Calculated properties

At the DFT (r2SCAN) level, SnInPd4Mn2 [R-3m, No. 166] (alternating spin-up and spin-down (10-10) planes) (remark: doubtful: it includes the strain energy of another functional's geometry) shows an E − E_FM (FM-initialized reference) of 52.66 meV per Mn atom. At the mBEEF level, Mn2Ga2Si [P-3m1] (spins alternating (11-20) planes) (remark: doubtful: it includes the strain energy of another functional's geometry) shows an E − E_FM (FM-initialized reference) of 152.0 meV per Mn atom. According to hybrid DFT (HSE06), ZnMnBa2O2SeS [P3m1, No. 156] (alternating spin-up and spin-down (0001) planes) (remark: doubtful: it includes the strain energy of another functional's geometry) has an E − E_FM (FM-initialized reference) of 0.02 meV per Mn atom. At the DFT (PBEsol) level, Mn3PdPt2 [P3m1, No. 156] (non-spin-polarized) (remark: doubtful) shows an E − E_FM (FM-initialized reference) of 29.00 meV per Mn atom. At the DFT (r2SCAN) level, Ga5Mn2Sc [I4/mmm, No. 139] (alternating spin-up and spin-down (101) planes) (remark: doubtful: it includes the strain energy of another functional's geometry) shows an E − E_FM (FM-initialized reference) of 206.5 meV per Mn atom. At the DFT (PBEsol) level, MnGe4S5 [I4, No. 79] (non-spin-polarized) shows an E − E_FM (FM-initialized reference) of 1430 meV per Mn atom. According to AM05, NbMn2Ga [Fm-3m] (spins alternating (001) planes) (remark: doubtful: it includes the strain energy of another functional's geometry) has an E − E_FM (FM-initialized reference) of 97.70 meV per Mn atom. According to DFT (PBEsol), AlPd3Mn2 [P4mm, No. 99] (non-spin-polarized) (remark: doubtful) has an E − E_FM (FM-initialized reference) of 575.9 meV per Mn atom. At the DFT (LDA) level, Mn2CaP2 [I4/mmm, No. 139] (non-spin-polarized) (remark: doubtful: it includes the strain energy of another functional's geometry) shows an E − E_FM (FM-initialized reference) of 11.40 meV per Mn atom. At the AM05 level, Mn4GaC2As [P-6m2] (no spin) (remark: doubtful: it includes the strain energy of another functional's geometry) shows an E − E_FM (FM-initialized reference) of 105.5 meV per Mn atom. According to RPA@PBEsol, InMn2Ta [P4/mmm, No. 123] (non-spin-polarized) (remark: doubtful: it includes the strain energy of another functional's geometry) has an E − E_FM (FM-initialized reference) of 126.8 meV per Mn atom. At the r²SCAN+SOC level, Mn2Hf2CSi2 [I4/mmm] (no spin) (remark: doubtful: it includes the strain energy of another functional's geometry) shows an E − E_FM (FM-initialized reference) of 193.9 meV per Mn atom. According to MS2, Rb2MgMnF6 [Fm-3m] (no spin) (remark: doubtful: it includes the strain energy of another functional's geometry) has an E − E_FM (FM-initialized reference) of 2572 meV per Mn atom. According to DFT (LDA), MnGaLi2Se4 [P2/m, No. 10] (alternating spin-up and spin-down (100) planes) (remark: doubtful: it includes the strain energy of another functional's geometry) has an E − E_FM (FM-initialized reference) of 94.19 meV per Mn atom. At the DFT (r2SCAN) level, Ag2Mn2AsS6 [C2/m, No. 12] (non-spin-polarized) (remark: doubtful: it includes the strain energy of another functional's geometry) shows an E − E_FM (FM-initialized reference) of 681.9 meV per Mn atom. At the DFT (r2SCAN) level, MnNa2F6 [P-31m, No. 162] (non-spin-polarized) shows an E − E_FM (FM-initialized reference) of 3029 meV per Mn atom. According to hybrid DFT (HSE06), Sc5MnPd4 [P4/mmm] (spins alternating (001) planes) (remark: doubtful: it includes the strain energy of another functional's geometry) has an E − E_FM (FM-initialized reference) of -5.74 meV per Mn atom. According to SOGGA, Li2MnZrSe4 [P2/m] (spins alternating (010) planes) (remark: doubtful: it includes the strain energy of another functional's geometry) has an E − E_FM (FM-initialized reference) of -26.17 meV per Mn atom. According to OFR2, MnF3 [Pm-3m, No. 221] (alternating spin-up and spin-down (111) planes) (remark: doubtful: it includes the strain energy of another functional's geometry) has an E − E_FM (FM-initialized reference) of 384.2 meV per Mn atom. According to DFT (LDA), Mn2ScB6 [Immm, No. 71] (alternating spin-up and spin-down (010) planes) (remark: doubtful: it includes the strain energy of another functional's geometry) has an E − E_FM (FM-initialized reference) of 20.04 meV per Mn atom. According to DFT (r2SCAN), Sn2Mn3Se2 [R-3m, No. 166] (non-spin-polarized) (remark: doubtful: it includes the strain energy of another functional's geometry) has an E − E_FM (FM-initialized reference) of 896.6 meV per Mn atom. According to hybrid DFT (HSE06), Al6MnLa [P4/mmm, No. 123] (alternating spin-up and spin-down (100) planes) (remark: doubtful: it includes the strain energy of another functional's geometry) has an E − E_FM (FM-initialized reference) of 108.2 meV per Mn atom. According to WC, Mn2GaLiO6 [R3, No. 146] (non-spin-polarized) (remark: doubtful: it includes the strain energy of another functional's geometry) has an E − E_FM (FM-initialized reference) of 946.8 meV per Mn atom. At the BEEF-vdW level, BiMnKCl6 [P312, No. 149] (alternating spin-up and spin-down (0001) planes) (remark: doubtful: it includes the strain energy of another functional's geometry) shows an E − E_FM (FM-initialized reference) of -1.05 meV per Mn atom.